Computed values

marcasite-type NiSb₂, species: O2 by r2SCAN → energy released on O₂ uptake 4.59 eV per molecule, O₂ uptake by weight in the first reaction step 7.9 %